We ran r²SCAN on ordered Sn₀.₁Ge₀.₃Si₀.₆ (I4̄m2) (-2% axial strain in the [110] direction) and found that its mean transverse normal strain is 0.557 %.
We ran PET-OMat-S (machine-learned potential) on LaTi2Si4 (I4/mmm) and found that its single-crystal elastic constant C11 is 187.8 GPa, its single-crystal elastic constant C12 is 135.0 GPa, its single-crystal elastic constant C13 is 52.04 GPa, its single-crystal elastic constant C33 is 181.2 GPa and its single-crystal elastic constant C44 is -51.49 GPa.
When wurtzite AlN (P63mc) (-0.5% uniaxial strain along [0001]) is calculated with PET-OMat-S (machine-learned potential), the lowest q = 0 optical phonon frequency ν_opt (minus sign if imaginary) is 232.7 cm⁻¹, the mean κ_lat (T = 300 K) is 280.9 W m⁻¹ K⁻¹, the phonon thermal conductivity perpendicular to the c-axis at room temperature is 288.1 W m⁻¹ K⁻¹, the κ_L,c(300 K) is 266.5 W m⁻¹ K⁻¹ and the isotropic average of the lattice thermal conductivity tensor at room temperature in the absence of isotopic disorder is 281.2 W m⁻¹ K⁻¹. In experiments on unstrained AlN (P63mc), the thermal conductivity is 260 W/(m K) (ceramic, >99.8% purity) and the thermal conductivity is 170 W/(m K) (packaging material). In experiments on unstrained AlN (wurtzite, P63mc), the thermal conductivity is 2.85 W/(cm K) (300 K, highest measured value).
We ran r²SCAN+D3(BJ) on Ga8TeSe7 (P3m1) (+1.5% uniaxial strain along [11-20]) (remark: without LO-TO splitting) and found that its ω_max(Γ) is 305 cm⁻¹.
We ran HSE06 on In₃Al₂N₂As₃ (R3m) (at the lattice parameters of In₃Al₂N₂P₃) and found that its DOS within ~0.2 eV of E_F is 0.053 states/eV per atom.
We ran MACE-MPA-0 (machine-learned potential) on Cu2InGaTe4 (I-42m) and found that its formation enthalpy is -0.31 eV atom⁻¹.
When ordered HgS₀.₂₅Se₀.₅Te₀.₂₅ (R3m) is calculated with r²SCAN, the lattice parameter along the a axis is 4.395 angstrom, the unit-cell parameter c is 43.15 angstrom, the mass per unit volume is 7.732 g/cm3 and the average nearest-neighbor distance is 2.654 angstrom.
When K₂GaH₅ (P4/mmm) is calculated with BLYP, the orientationally averaged electronic relative permittivity ε_r,∞ is 3.360 and the directionally averaged long-wavelength refractive index is 1.833.
We ran MS2 on Rb₂SF₄Br₂ (I4/mmm) (at the lattice parameters of Rb₂SeF₄Br₂) and found that its computed E_gap is 1.52 eV.
We ran rVV10 on PbMgS₂ (C2/m) (remark: doubtful: it relaxed to a cell whose proportions differ from the given one's by over 8%) and found that its average volume per atom is 22.6 Å3/atom.
We ran PBEsol on ordered In₀.₅Al₀.₅S (C2) and found that its formation enthalpy is -0.75 eV atom⁻¹.
When SrAlPd₂Ga (I4̄m2) (at the lattice parameters of SrMgPd₂Ga) is calculated with r²SCAN, the DOS within ~0.2 eV of E_F is 0.463 states/eV per atom, the intraband plasma frequency ω_p (isotropic average) is 5.898 eV, the Drude ħω_p (ab-plane component) is 6.687 eV, the (ρλ)_avg over directions is 11.49 10⁻¹⁶ Ω m² and the in-plane ρλ product is 8.985 10⁻¹⁶ Ω m².
We ran LDA on LiNbO3-type ZnGeO3 (R3c) (+1% uniaxial strain along [11-20]) and found that its average volume per atom is 9.3 Å3/atom.
When Ta2Pb (I4/mmm) is calculated with HSE06, the bulk modulus is 165 GPa.
When Ge₃S₅Se (Cm) is calculated with r²SCAN+D3(BJ), the average volume per atom is 20.3 Å3/atom.
When FrLiHgS2 (I-4m2) is calculated with TPSS, the formation enthalpy is -0.89 eV atom⁻¹.